First-principles data

Si(111), with one H on each top Si atom, etch step (*Si)Si(OH)3 + H2O(g) + NH3(g) → *SiH + NH3(g) + Si(OH)4(g) (H2O breaking the last Si-Si back bond, with NH3 as the proton's relay; once the site has reacted with 2 H2O), 1.15 nm² cell by transition-state theory on RPBE//r2SCAN+rVV10 (remark: r2SCAN+rVV10 missed its lab check on barriers; a higher saddle may lie on the way) => log10 of the rate constant of crossing the barrier in s⁻¹ (from the adsorbed state, 25 °C) -9.7, log10 of the rate constant of crossing the barrier in s⁻¹ (from the adsorbed state, 250 °C) -1.0, log10 of the rate constant of crossing the barrier in s⁻¹ (from the adsorbed state, 600 °C) 3.6
α-cristobalite SiO2(101) with 4.9 Q3 silanols (single Si-OH) per nm², reaction O-Ru(C5H5)(CO)2* + H2O → O-Ru(OH)(CO)2* + CpH (co-reactant's ligand exchange; following O-H* + RuCpEt(CO)2 → O-Ru(C5H5)(CO)2* + C2H6; the grafted Ru is bonded to one O of the surface), A = 1.63 nm² per surface cell by transition-state theory on ωB97M-V//r2SCAN+rVV10 (remark: r2SCAN+rVV10 missed its lab check on barriers; the products lie above the transition state) => log10 of the rate constant of crossing the barrier in s⁻¹ (from the adsorbed state, 300 °C) -5.2, log10 of the rate constant of crossing the barrier in s⁻¹ (from the adsorbed state, 400 °C) -2.5
Si(001)-(2×1):H with a single Ge atom directly beneath the reaction site, reaction H* + H* → H2(g) (recombinative desorption) at neighbouring atoms of two dimers in one row (Si-H and Si-H), A = 2.36 nm² per surface cell by transition-state theory on r2SCAN+rVV10 (remark: this method missed its lab check on barriers) => log10 of the rate constant of crossing the barrier in s⁻¹ (400 °C) -3.0, log10 of the rate constant of crossing the barrier in s⁻¹ (600 °C) 1.0, log10 of the rate constant of crossing the barrier in s⁻¹ (800 °C) 3.5, log10 of the rate constant of crossing the barrier in s⁻¹ (1000 °C) 5.2